r2SCAN meta-GGA gives Ca4CdO5 (#139) a formation energy of -2.83 eV per atom.
r2SCAN meta-GGA predicts that ThZr2N4 (#63) has a formation energy of -1.84 eV per atom.
r2SCAN+U+rVV10 predicts that K2Ni7O14 (R-3) has a formation energy of -0.97 eV per atom.
r2SCAN meta-GGA gives ordered Mg0.25Zn0.75O (#186) a formation energy of -1.95 eV per atom.
r2SCAN meta-GGA predicts that Zr9Ta3Pd32Al14 (#35) has a formation energy of -0.79 eV per atom.
r2SCAN+rVV10 predicts that K2Yb7 (#164) has a formation energy of 0.11 eV per atom.
r2SCAN meta-GGA predicts that Rh2IrIn3 (#71) has a formation energy of -0.40 eV per atom.
r2SCAN meta-GGA gives Ag4Mg8ZnAl3Te16 (P1) a formation energy of -0.70 eV per atom.
r2SCAN meta-GGA gives TiNb4S4 (#2) a formation energy of -1.12 eV per atom.
r2SCAN+rVV10 predicts that KSrMg2Sn2 (#129) has a formation energy of -0.49 eV per atom.
r2SCAN meta-GGA gives Bi5Ge2O12 (C2/m) a formation energy of -1.39 eV per atom.
r2SCAN+rVV10 gives K3Ba2TaO6 (C2/m) a formation energy of -2.60 eV per atom.
r2SCAN+rVV10 predicts that Sr2Ca5Zn2As2Se6 (#156) has a formation energy of -1.76 eV per atom.
B3LYP gives Cu15Al16RhTe16S16 (#1) a formation energy of -0.80 eV per atom.
r2SCAN meta-GGA predicts that K3LiPr4Pd24O32 (Imm2) has a formation energy of -1.23 eV per atom.
r2SCAN meta-GGA gives Dy5AsS5 (#12) a formation energy of -2.29 eV per atom.
r2SCAN+U gives Y11CuW12O48 (C2/m) a formation energy of -2.80 eV per atom.
r2SCAN meta-GGA predicts that CaIrIn2 (#62) has a formation energy of -0.56 eV per atom.
Measurements on Ga2O3 (C2/m) find a formation enthalpy of -1080 kJ/mol (298 K). r2SCAN+rVV10 predicts that Ga2O3 (#166) has a formation energy of -1.96 eV per atom.
r2SCAN+rVV10 predicts that In2AlSb3 (#119) has a formation energy of -0.21 eV per atom.
r2SCAN meta-GGA predicts that V2Ag6C (#164) has a formation energy of -0.12 eV per atom.
r2SCAN meta-GGA gives Eu4Hf13N21 (#12) a formation energy of -1.81 eV per atom.
r2SCAN meta-GGA predicts that AcP (#194) has a formation energy of -1.70 eV per atom.
r2SCAN meta-GGA predicts that ordered In0.0625Ga0.9375As (#156) has a formation energy of -0.43 eV per atom.